According to PBEsol, Ru on Rh's site next to a vacancy of Rh in Rh in Fm-3m (in the lowest form on its migration path) (remark: a rival form or path lies close; this method missed its lab check) has an isotropic elastic dipole (positive for lattice expansion) of -9.2 eV. At the binary-encounter-Bethe (BEB) theory on Hartree-Fock orbitals with an ωB97M-V threshold level, gaseous GeHF2Cl (name: chlorodifluorogermane) (remark: not checked against measurements) shows a total electron-impact ionization cross section at 15 eV of 0.317 Å², a total electron-impact ionization cross section at 20 eV of 1.58 Å², a total electron-impact ionization cross section at 30 eV of 4.07 Å², a total electron-impact ionization cross section at 50 eV of 6.47 Å², a total electron-impact ionization cross section at 70 eV of 7.25 Å² and a total electron-impact ionization cross section at 100 eV of 7.39 Å². At the r²SCAN+rVV10 level, rutile-type TiO2 with 1 Al on the Ti sublattice and 1 F on the O sublattice per 8-formula-unit cell ((110) epilayer, 0% biaxial strain, most stable atomic arrangement identified, sp. gr. Cm, ideal rutile crystal axes chosen so that a ≤ b) (remark: not checked against measurements) shows a unit cell parameter a of 4.571 Å, a lattice constant b of 4.571 Å, a cell parameter along the c axis of 2.943 Å, a Vf.u. of 30.74 Å3 and a largest departure of a unit-cell angle from 90° of 0.9 deg. According to r²SCAN-D4//ωB97X-D3(BJ), gaseous MoMeCl2 (name: dichloro(methyl)molybdenum) (remark: not checked against measurements) has a VIE of 8.36 eV, an adiabatic ionisation energy of 8.20 eV, a vertical EA of 1.32 eV, an AEA of 1.99 eV and a vertical detachment energy (VDE) of the anion of 2.54 eV. At the PW6B95-D3(BJ)//ωB97X-D3(BJ) level, the gas-phase silylation InCl3 + SiH4 → In(SiH3)Cl2 + HCl (remark: not checked against measurements) shows an enthalpy of reaction at 298 K of 51.3 kJ mol⁻¹. According to RPBE//rev-vdW-DF2, the elementary step CHCHCHCHC* + O* → CCHCHCHC* + OH* on Ru(10-11) has a transition-state energy relative to the separately adsorbed reactants of 1.34 eV. According to PBEsol ΔSCF on r²SCAN+rVV10 geometries, a C atom (in CH3O2S; bonded to 3 H and S) of reacted MeSO3H (split into CH3O2S (on W) and OH (on W)) on bare W(110) (coverage 0.88 per nm²) (remark: not checked against measurements; other products may be lower) has a core-level C 1s binding-energy shift (relative to C bonded to 3 H and S in gaseous MeSO3H, after adding the adsorbate-free surface's work function) of -2.03 eV. According to RPBE//r²SCAN+rVV10, a full inhibitor layer of butanal (bound by butanal → C4H7O* + ½ H2) on clean Pt(111) surface (lateral cell area 1.67 nm², 5.4 molecules per square nanometre) (remark: r2SCAN+rVV10 missed its lab check on layers' densities and losses) has a mean reaction energy per molecule of 0.22 eV and a reaction energy for re-adsorption of the most weakly bound molecule of 1.42 eV. According to scalar-relativistic PBE0, an isolated pair of neutral V and Ir atoms (lowest electronic state found, head-on collision, by centre-of-mass energy) (remark: not checked against measurements) has a minimum internuclear distance at a collision energy of 300 eV of 0.847 Å, a minimum internuclear distance at a collision energy of 1000 eV of 0.636 Å and a minimum internuclear distance at a collision energy of 3000 eV of 0.4565 Å. At the r²SCAN+rVV10 level, Hf0.5Zr0.5O2:Ti (6.25 cat%) in the monoclinic P21/c phase (Hf15Zr15Ti2O64 SQS supercell, one configuration, matched to the polar phase's (001) plane at +3% biaxial strain, own lowest-energy orientation) (remark: not checked against measurements) shows a mean static dielectric constant at fixed strain of 20.2, an εr,⊥ (static, clamped), long axis and twofold axis in the film's plane of 22.8, a mean optical dielectric constant of 4.82, a lowest principal static dielectric constant at constant strain of 16.5, an intermediate principal value of the clamped static dielectric tensor of 21.0 and a highest principal component of the static clamped-strain permittivity of 23.1. At the r²SCAN+rVV10 level, the reaction Si-CH3 + NH3 → Si-NH2 + CH4 of one molecule with one Si-CH3 bond in hydrogenated amorphous silicon carbide (a-SiC:H, 42 at.% H, Si40C44H60 cell) (at one 1.89 Å bond picked as typical, with the attacked Si bonded to 4 C, and the leaving C to 3 H and 1 Si at angles of 111°, 111° and 112° to the bond, in the product) (remark: the glass is a bond-switching model) shows a Bader effective charge of the Si being attacked of 2.82 e and a Bader effective charge of the N atom originating from the molecule of -1.60 e. At the PBEsol level, tetragonal (P42/nmc) Hf0.5Zr0.5O2 with Ce on 12.5% of the cation sites (clamped to the polar phase's (111) plane at 0% biaxial strain, in its own lowest orientation, one quasi-random Hf14Zr14Ce4O64 cell) (remark: not checked against measurements; the tetragonal cell is distorted, and is tetragonal only on average) shows a mean optical dielectric constant of 5.71.